Simulation summary

- tetragonal (P4mm) PbTiO3(001) sandwiched between short-circuited Pd(001) electrodes, 16 cation planes thick, ending in TiO2 below and PbO above, fcc Pd strained to fit the film, abrupt single-domain model, polarized toward the top interface: LDA on r2SCAN+rVV10 geometries (remark: the same calculation in HSE06 missed its lab check) electron barrier (interface that the polarization points away from) 0.90 eV, electron barrier (interface that the polarization points toward) 0.46 eV, hole barrier (interface that the polarization points away from) 0.72 eV, hole barrier (interface that the polarization points toward) 1.16 eV
- the first transition state in the aqueous cleavage of the Si-O bond of Si(CH3)2F-OSiH3 (a cluster model of a low-k organosilicate) by acid hydrolysis with H3O⁺, 3 further explicit waters, etchant at 1 mol/L, associative path; at this point: Si-O forms and 2 H transfers: B3LYP-D4/C-PCM Si-O distance (bond to the leaving group) 1.865 Å, magnitude of the imaginary frequency 252 cm-1, Si-O distance (forming bond) 2.059 Å, angle between the forming bond and the bond to the leaving group 171 degrees
- a-SiO2 (4.1 OH/nm²), reaction Ru(C6H6)(chd) → Ru(C6H6)* + chd (Ru(C6H6)(chd) = (benzene)(1,3-cyclohexadiene)ruthenium) at a full inhibitor layer of (dimethylamino)trimethylsilane (bound by SiMe3(NMe2) + H* → SiC3H9* + C2H7N; 2.8 per nm²), less one molecule per cell,, A = 1.45 nm², P = 10 Pa: transition-state theory on r2SCAN+rVV10 (remark: not checked against measurements; no saddle was found; one patch of a glass that a learned potential made; the products lie above the transition state; the slab has a lower form; with estimated vibrations) log10 of the net rate per site in s⁻¹, ignoring competing reactions (150 °C) -33.0, log10 of the net rate per site in s⁻¹, ignoring competing reactions (250 °C) -25.9, log10 of the net rate per site in s⁻¹, ignoring competing reactions (350 °C) -21.1
- the reaction SiH2OC(CF3)(CHC(CF3)(O))* → SiHOC(CF3)(CHC(CF3)(O))* + H* on Cu(111): harmonic transition-state theory on optB88-vdW//rev-vdW-DF2 (remark: the same calculation in rev-vdW-DF2 missed its lab check on barriers) log10 of the forward rate constant in s⁻¹ (200 °C) 8.3, log10 of the forward rate constant in s⁻¹ (300 °C) 9.0, log10 of the forward rate constant in s⁻¹ (400 °C) 9.5, log10 of the backward rate constant in s⁻¹ (300 °C, per site at unit coverages) 11.2
- ZnO, pair made of a sodium-on-zinc substitution and a hydrogen interstitial (Na_Zn–H_i), charge 0, atom: Na with 4 O at 2.18 to 2.27 Å, part of the defect: HSE06 ΔSCF on r2SCAN geometries (remark: such values missed their lab check, which had only other elements) core-level Na 1s binding-energy shift (relative to Na on Zn's site at charge -1) 1.18 eV
- amorphous phase of ZrO2, one Ar atom, diffusion bottleneck of a single cell, in an Zr5O5 ring, centered 1.39 Å from the closest atom of the guest-free glass, closest contact d(Ar–O) = 2.55 Å: r2SCAN+rVV10 (remark: not checked against measurements; a learned potential made the glass; bonds of the glass change; a lower path may be missing) barrier to permeation (highest point of the easiest path through the glass, relative to the free gas) 5.48 eV, barrier to diffusion (highest point of the easiest path through the glass, relative to the lowest site) 3.64 eV, zero-point correction to the barrier to permeation 0.03 eV
- wurtzite-type AlN containing 4.17 at.% substitutional phosphorus on an anion basis, single-domain configuration, supercell of Al48P2N46, σ_ij = 0 for all components: DFT (r2SCAN) (remark: not checked against measurements) piezoelectric constant e33 1.47 C/m², piezoelectric constant e31 -0.52 C/m², piezoelectric constant e15 -0.28 C/m², piezoelectric constant e31,f of a clamped film -0.92 C/m²
- short-circuited SrNbO3/PbZr0.5Ti0.5O3/SrNbO3 (001) capacitor with a tetragonal P4mm film and NbO2-terminated electrodes, 17 cation planes thick, ending in PbO, ordered alloy, cubic perovskite SrNbO3 strained to fit the film, abrupt single-domain model: TASK on r2SCAN+rVV10 geometries (remark: the same calculation in HSE06 missed its lab check; sensitive to spin; carriers spilled into the film in r2SCAN+rVV10, so barriers and fields reflect a pinned band edge, not the interface) electron barrier (interface that the polarization points away from) 0.18 eV, electron barrier (interface that the polarization points toward) -0.43 eV, hole barrier (interface that the polarization points away from) 3.23 eV, hole barrier (interface that the polarization points toward) 3.84 eV
- substrate-free film with 6 layers of cations cut parallel to (001) from a theta-phase Al2O3 crystal (C2/m), 2 HCl adsorbed per side per 34 Å², (2×1) surface unit cell, indices of the 11.8 × 2.9 × 5.6 Å bulk cell: one-shot HSE06 on r2SCAN+rVV10 orbitals and geometries (remark: not checked against measurements; sensitive to the arrangement of H) change in ionisation energy from the bare film (from the bulk band edge, mean of both faces) 0.12 eV
- an extra Mo atom in hydrogenated amorphous silicon nitride (SiN:H) with 20% H, mean over cells' lowest sites: DD-PBE0 on r2SCAN geometries (remark: not checked against measurements; the glass is a bond-switching model; the guest binds to a flaw of the glass in some cells) transition level above valence band (+3/+2) 1.88 eV
- MnP-type PtGe, relaxed using the r2SCAN functional, b the shortest axis and c the longest: PBEsol + Boltzmann transport with a constant relaxation time (remark: the same calculation in r2SCAN missed its lab check on Hall coefficients for a constant mean free path; the mean Hall coefficient's sign depends on the scattering that is assumed) ordinary weak-field Hall coefficient at 295 K (negative if electron-like) (field along a) 0.909 ×10⁻¹⁰ m³/C, ordinary weak-field Hall coefficient at 295 K (negative if electron-like) (field along b) -2.27 ×10⁻¹⁰ m³/C, ordinary weak-field Hall coefficient at 295 K (negative if electron-like) (field along c) 3.08 ×10⁻¹⁰ m³/C, ordinary weak-field Hall coefficient at 295 K (negative if electron-like) (averaged over directions) 0.571 ×10⁻¹⁰ m³/C
- process Ti(NH2)I4(a) → Ti(HI)(NH)I3(a) at the N/Ti-terminated TiN(100) surface: r2SCAN+rVV10//rev-vdW-DF2 (remark: the same calculation in rev-vdW-DF2 missed its lab check; further bonds break past the saddle) activation barrier from the adsorbed reactant 1.30 eV
- gas-phase oxidative addition RhCp(CO) + CH4 → RhH(CH3)Cp(CO): PW6B95-D3(BJ)//ωB97X-D3(BJ) (remark: the same calculation in ωB97M-V missed its lab check on activation energies) transition-state enthalpy at 298 K (relative to the separated reactants, singlet path, step 2 of 2) -18.7 kJ/mol
- gas-phase dissociation SiMe(OEt)2 → SiMe(OEt) + OEt: PBE0-D3(BJ)//ωB97X-D3(BJ) (remark: not checked against measurements; a structure keeps a stray imaginary mode) bond dissociation energy at 0 K 3.28 eV
- HfZrO4 [P21], Cu on Hf's site, an ordered alloy: r2SCAN with HSE06 band edges (remark: less sure for a partly filled d or f shell; the carriers may be the host's own; a charge may not be stable; the host's gap may be too narrow; this method missed its lab check) transition level above valence band (+3/+1) 0.60 eV, transition level below conduction band (+3/+1) 5.10 eV
- the reaction CH3CH* + O* → CH3C* + OH* on Ru(10-15): harmonic transition-state theory on rev-vdW-DF2 (remark: this method missed its lab check on barriers) log10 of the forward rate constant in s⁻¹ (200 °C, per site at unit coverages) -1.2, log10 of the forward rate constant in s⁻¹ (300 °C, per site at unit coverages) 1.3, log10 of the forward rate constant in s⁻¹ (400 °C, per site at unit coverages) 3.0, log10 of the backward rate constant in s⁻¹ (300 °C, per site at unit coverages) -0.7
- Σ39 (752)[-111] symmetric tilt grain boundary in diamond-cubic Si: DFT (PBEsol) (remark: not checked against measurements) grain boundary energy 0.536 J/m²
- monoclinic P21/c ZrO2 co-doped with Al (6.25%) and Ta (6.25%) on the cation sublattice, Zr28Al2Ta2O64 SQS supercell, one configuration, matched to the polar phase's (001) plane at +2% biaxial strain, own lowest-energy orientation: r2SCAN+rVV10 (remark: not checked against measurements) shortest edge of the pseudocubic cell 5.108 Å, middle edge of the pseudocubic cell 5.120 Å, longest edge of the pseudocubic cell 5.378 Å
- gaseous NiI2⁺, doublet, rearranged, cation of: nickel diiodide: ωB97X-D3(BJ) (remark: the ion may have a lower form) zero-point energy 0.034 eV
- zinc blende Zn0.67Mg0.33O with Sr on 8.33% of the cation sites, stress-free, one quasi-random Zn28Mg16Sr4O48 cell: r2SCAN+rVV10 (remark: not checked against measurements) energy relative to the wurtzite phase 25.7 meV per formula unit
- cell of 8 TiO2 units in the α-PbO2 structure with 2 Ti exchanged for Sb and 2 O for N, most stable of the configurations tested, unstressed: DFT (PBEsol) (remark: the same calculation in r2SCAN+rVV10 missed its lab check; these methods wrongly put other TiO2 phases below rutile; the α-PbO2-type cell's phonons weren't tested) energy relative to the rutile phase -32.1 meV per formula unit
- Cl-terminated Si(001)-2×1 (except at the reaction site), reaction CH3* + H* → CH4(g) (recombinative desorption) at the two atoms of one dimer (Ge-CH3 and Ge-H), lateral cell size 2.36 nm²: rev-vdW-DF2//r2SCAN+rVV10 (remark: r2SCAN+rVV10 missed its lab check on barriers) activation barrier 2.20 eV, reverse barrier (from the adsorbed products) 1.43 eV
- oxygen vacancy (V_O) close to the interface between amorphous ZrO2 and amorphous Al2O3, z = 0.3 Å into a-Al2O3 (z = 0 at interface 2), bonding neighbors: 1 Al, 2 Zr: DFT (r2SCAN) (remark: one site in one model; a metastable level in HSE06; the same calculation in HSE06 missed its lab check) transition level above valence band of amorphous ZrO2 (+1/0) 2.83 eV
- Mo(C6H6)(CO)* on O-precovered Mo(110), 8.0 O nm⁻², lateral cell area: 1.12 nm²: rev-vdW-DF2 (remark: this method missed its lab check on clean surfaces; the layer rearranges into a higher form than its reference, and a lower one may exist; close to its periodic image, so may depend on the cell's size; it binds differently on the clean surface) change in adsorption energy from the clean surface (positive if weaker) 1.40 eV